First-principles data

the reaction Ru(Me-amd)2(CO)2* + O* → Ru(CH3NC(CH3)NCH2)(Me-amd)(CO)2* + OH* on Ru(0001) precovered with 5.0 O per nm², 1.59 nm² cell, Me-amd: N,N'-dimethylacetamidinate by RPBE//rev-vdW-DF2 → activation barrier from the separately adsorbed reactants 1.50 eV
Zr(CH3)F3_ads + H_ads → ZrF3_ads + CH4_ads on the Al-terminated D023-ZrAl3(110) surface by rev-vdW-DF2 (remark: this method missed its lab check; the saddle is only one stage's, and another may be higher; DFT didn't follow the whole path) → activation barrier from the separately adsorbed reactants 0.91 eV
reaction Rh(acac)(cod)* + O* → Rh(cod)* + CH3C(O)2CHC(CH3)O* on Rh(111) precovered with 7.6 O per nm², 1.57 nm² cell, acac: acetylacetonate, cod: 1,5-cyclooctadiene by RPBE//rev-vdW-DF2 (remark: the layer rearranges into a higher form than its reference, and a lower one may exist; the layer has a lower arrangement that the search missed; the barrier may be too high, as the path starts above the reactants' lowest state; the search may have missed a lower arrangement of the layer; the barrier may be too low, as DFT didn't follow the whole path; DFT didn't follow the whole path) → activation barrier from the separately adsorbed reactants 2.12 eV
reaction Ir(cod)(Cp)* + O* → Ir(cyclo[CCHCHCHCH])(cod)* + OH* on Ir(211) precovered with 7.7 O per nm², 1.82 nm² cell, cod: 1,5-cyclooctadiene by optB88-vdW//rev-vdW-DF2 (remark: the same calculation in rev-vdW-DF2 missed its lab check on clean surfaces' barriers; the barrier may be too low, as DFT didn't follow the whole path) → activation barrier from the separately adsorbed reactants 0.77 eV